DFT results

r²SCAN gives C on the Si site neighboring a Ti dopant on a Si site (C_Si–Ti_Si) in 4H-SiC (4H polytype, charge 0, C1 symmetry, local vibrational mode: the 3rd highest of 5 found about its light atoms, in a phonon gap) (remark: its lab check passed, but had no case like this; the defect has a further local mode, which wasn't calculated) a harmonic isotope shift ν(¹³C) − ν(¹²C) for substitution of the defect C atom of -3.8 cm^-1 and a ¹²C→¹³C isotope shift of the harmonic frequency for one C atom 1.69 Å from the defect's C of -5.6 cm^-1.
r²SCAN predicts that substitutional Bi neighboring H in an interstitial position (Bi_Si–H_i) in diamond cubic Si [#227] (charge 0, C3v symmetry, local vibrational mode: the 2nd highest of 2, a bend or wag of H across its bond to Si, 2-fold degenerate) has a H→D isotope shift of the defect's harmonic vibrational frequency of -226.8 cm^-1 and a ν(H)/ν(D) (harmonic, H → D at the defect) of 1.397.
r²SCAN predicts that Mg on Al's site next to interstitial H in alpha-Al2O3 [R-3c] (charge 0, C1 symmetry, local vibrational mode: the 3rd highest of 3, a bend or wag of H across its bond to O) has a ¹⁶O → ¹⁸O isotope shift of the harmonic frequency for an O atom 1.00 Å from the defect H atom of -4.5 cm^-1.
r²SCAN predicts that F on O's site next to N on O's site in wurtzite ZnO [P63mc] (charge 0, Cs symmetry, local vibrational mode: the 2nd highest of 4) (remark: its lab check passed, but had no case like this) has a ν_harm(¹⁵N) − ν_harm(¹⁴N) for isotopic substitution of the defect N of -18.4 cm^-1.
r²SCAN predicts that a Ga dopant on an In site neighboring H in an interstitial position (Ga_In–H_i) in cubic In2O3 (charge +1, C1 symmetry, local vibrational mode: the 2nd highest of 4, a bend or wag of H across its bond to O) has a H→D isotope shift of the defect's harmonic vibrational frequency of -274.7 cm^-1, a ν(H)/ν(D) (harmonic, H → D at the defect) of 1.368 and a ¹⁶O → ¹⁸O isotope shift of the harmonic frequency for an O atom 0.98 Å from the defect H atom of -1.5 cm^-1.
r²SCAN gives interstitial N in wurtzite GaN [P63mc] (charge -1, Cs symmetry, local vibrational mode: the 3rd highest of 5) a ν_harm(¹⁵N) − ν_harm(¹⁴N) for isotopic substitution of the defect N of -24.9 cm^-1.
r²SCAN predicts that a vacancy of As next to interstitial H in CuAu-I ordered InGaAs2 [P-4m2] (In and Ga in alternate (001) planes (the real alloy is mostly random), charge 0, Cs symmetry, local vibrational mode: the 3rd highest of 3, a bend or wag of H across its bond to Ga) (remark: the structure may be metastable in r2SCAN) has a H→D isotope shift of the defect's harmonic vibrational frequency of -136.2 cm^-1 and a ν(H)/ν(D) (harmonic, H → D at the defect) of 1.384.
r²SCAN predicts that an Al dopant on a Si site neighboring a C dopant on a Si site (Al_Si–C_Si) in alpha-quartz SiO2 (charge -1, C1 symmetry, local vibrational mode: the 5th highest of 5, in a phonon gap) (remark: its lab check passed, but had no case like this) has a harmonic isotope shift ν(¹³C) − ν(¹²C) for substitution of the defect C atom of -24.4 cm^-1.
r²SCAN predicts that a Mg dopant on a Hf site (Mg_Hf) in m-HfO2 (charge 0, C1 symmetry, local vibrational mode: the only one, mainly a stretch of O-O) (remark: its lab check passed, but had no case like this; may lie within the host's longitudinal optical band) has a harmonic ¹⁶O → ¹⁸O isotope shift for the defect O atom of -24.2 cm^-1 and a harmonic mode shift Δν upon ¹⁸O labeling of one ¹⁶O site 1.49 Å away from the defect O of -23.3 cm^-1.
r²SCAN predicts that a C dopant on a Si site neighboring a Hf dopant on a Si site (C_Si–Hf_Si) in β-Si3N4 (charge -2, C1 symmetry, local vibrational mode: the highest of 2, mainly a stretch of N-C) has a harmonic isotope shift ν(¹³C) − ν(¹²C) for substitution of the defect C atom of -34.3 cm^-1 and a change in harmonic vibrational frequency upon ¹⁵N labeling of one ¹⁴N located 1.31 Å from the C of the defect of -17.6 cm^-1.
r²SCAN predicts that F in an interstitial position neighboring O in an interstitial position (F_i–O_i) in zinc-blende SiGe (an ordered alloy, charge -1, Cs symmetry, local vibrational mode: the 3rd highest of 7 found about its light atoms, mainly a stretch of Si-F) (remark: the defect has a further local mode, which wasn't calculated) has a harmonic ¹⁶O → ¹⁸O isotope shift for the defect O atom of -0.9 cm^-1 and an isotopic shift Δν in the harmonic approximation (³⁰Si relative to ²⁸Si at a site 1.63 Å from the O of the defect) of -4.5 cm^-1.
r²SCAN predicts that N on O's site next to Si on Ga's site in InGaZnO4 [P2/m] (Ga and Zn ordered in rows, charge +2, C1 symmetry, local vibrational mode: the 3rd highest of 3) (remark: its lab check passed, but had no case like this) has a change in harmonic wavenumber when the defect's silicon-28 atom is replaced by silicon-30 of -1.3 cm^-1 and a ν_harm(¹⁵N) − ν_harm(¹⁴N) for isotopic substitution of the defect N of -5.3 cm^-1.
r²SCAN gives N in an interstitial position (N_i) in β-Ga2O3 (charge +2, C1 symmetry, local vibrational mode: the 2nd highest of 2) (remark: its lab check passed, but had no case like this) a ν_harm(¹⁵N) − ν_harm(¹⁴N) for isotopic substitution of the defect N of -20.4 cm^-1 and a ¹⁶O → ¹⁸O isotope shift of the harmonic frequency for an O atom 1.39 Å from the defect N atom of -11.0 cm^-1.
r²SCAN predicts that a B dopant on a Si site neighboring a vacant N site (B_Si–Va_N) in N2 O1 Si2 [#36] (charge 0, C1 symmetry, local vibrational mode: the 2nd highest of 2, mostly of atoms other than the defect's B, in a phonon gap) (remark: its lab check passed, but had no case like this; may lie within the host's longitudinal optical band) has a Δω_harm (¹¹B→¹⁰B at defect B) of 3.3 cm^-1.
r²SCAN gives a B dopant on a Ga site neighboring H in an interstitial position (B_Ga–H_i) in zinc-blende GaAs [#216] (charge 0, C3v symmetry, local vibrational mode: the 3rd highest of 4, 2-fold degenerate) (remark: less sure, as it changed much in a smaller cell) a H→D isotope shift of the defect's harmonic vibrational frequency of -31.6 cm^-1, a ν(H)/ν(D) (harmonic, H → D at the defect) of 1.065 and a Δω_harm (¹¹B→¹⁰B at defect B) of 21.0 cm^-1.
r²SCAN gives a N dopant on a Se site neighboring H in an interstitial position (N_Se–H_i) in 2H-WSe2 (2H polytype, at the measured lattice, charge 0, C3v symmetry, local vibrational mode: the 4th highest of 5, 2-fold degenerate) a H→D isotope shift of the defect's harmonic vibrational frequency of -35.3 cm^-1, a ν(H)/ν(D) (harmonic, H → D at the defect) of 1.070 and a ν_harm(¹⁵N) − ν_harm(¹⁴N) for isotopic substitution of the defect N of -15.8 cm^-1.
r²SCAN gives C on O's site next to Cl on O's site in monoclinic ZrO2 [P21/c] (charge +3, at a 3-fold site of O, C1 symmetry, local vibrational mode: the only one, mainly a stretch of O-C) (remark: its lab check passed, but had no case like this) a harmonic isotope shift ν(¹³C) − ν(¹²C) for substitution of the defect C atom of -22.1 cm^-1 and a ¹⁶O → ¹⁸O isotope shift of the harmonic frequency for an O atom 1.44 Å from the defect C atom of -13.0 cm^-1.
r²SCAN gives interstitial H in C [Fd-3m] (charge +1, C1 but nearly C2 symmetry, local vibrational mode: the 2nd highest of 2) a H→D isotope shift of the defect's harmonic vibrational frequency of -352.0 cm^-1 and a ν(H)/ν(D) (harmonic, H → D at the defect) of 1.230.
r²SCAN predicts that a Sc dopant on an Al site neighboring H in an interstitial position (Sc_Al–H_i) in wurtzite AlN (charge +1, Cs symmetry, local vibrational mode: the highest of 3, mainly a stretch of N-H) has a H→D isotope shift of the defect's harmonic vibrational frequency of -882.4 cm^-1, a ν(H)/ν(D) (harmonic, H → D at the defect) of 1.370 and a change in harmonic vibrational frequency upon ¹⁵N labeling of one ¹⁴N located 1.03 Å from the H of the defect of -6.9 cm^-1.
r²SCAN gives interstitial H next to interstitial H in cubic BAs [F-43m] (charge 0, C3v symmetry, local vibrational mode: the 6th highest of 6, mostly of atoms other than the defect's H and H, in a phonon gap) (remark: its lab check passed, but had no case like this; the cell may be too small) a change in harmonic vibrational wavenumber upon substituting deuterium for both hydrogen atoms in the defect of -14.2 cm^-1, a harmonic isotopic frequency ratio ω_H/ω_D (D substituted at both H sites of the defect) of 1.032 and a Δω_harm (¹¹B → ¹⁰B, one B at 1.18 Å from the defect H atom) of 19.0 cm^-1.
r²SCAN gives a vacant Zr site neighboring H in an interstitial position (Va_Zr–H_i) in Hf1 O4 Zr1 [#7] (polar orthorhombic phase, Hf and Zr in alternate (001) planes, charge -3, C1 symmetry, local vibrational mode: the 2nd highest of 2, a bend or wag of H across its bond to O) a ¹⁶O → ¹⁸O isotope shift of the harmonic frequency for an O atom 0.97 Å from the defect H atom of -5.4 cm^-1.
r²SCAN gives substitutional N neighboring substitutional Si (N_Ge–Si_Ge) in α-Ge (at the measured lattice, charge +1, C3v symmetry, local vibrational mode: the highest of 4, shared by the defect's N and Si) a change in harmonic wavenumber when the defect's silicon-28 atom is replaced by silicon-30 of -3.7 cm^-1 and a ν_harm(¹⁵N) − ν_harm(¹⁴N) for isotopic substitution of the defect N of -12.3 cm^-1.
r²SCAN gives a Zr dopant on a La site neighboring the O self-interstitial (Zr_La–O_i) in hexagonal La2O3 (charge -1, C3 but nearly C3v symmetry, local vibrational mode: the highest of 2, an asymmetric Zr-O-O stretch) (remark: its lab check passed, but had no case like this) a harmonic ¹⁶O → ¹⁸O isotope shift for the defect O atom of -27.4 cm^-1 and a harmonic mode shift Δν upon ¹⁸O labeling of one ¹⁶O site 2.43 Å away from the defect O of -4.6 cm^-1.